Computed values

r²SCAN+D3(BJ)-ATM gives a neutral Al_Mo center in Ti4MoAl3 in P4/mmm, #123 (supercell size: 32 atoms) a density of states within about 0.4 eV of the Fermi level of 0.776 states/eV per atom.